Simulation summary

1. an O vacancy near the interface of HfO2/SiO2 on Si(001), 3.6 Å into the amorphous HfO2 from interface 3, the second interface of SiO2 with HfO2, at a site bonded to 3 Hf: HSE06 (remark: one site in one model; not converged with the cell's size; a lower structure may be missing; this method missed its lab check) effective correlation energy U (charge +1) -0.09 eV